Computed values

CuAl2-type Ta2Ni, (103) face, no spin by r²SCAN → work function 4.16 eV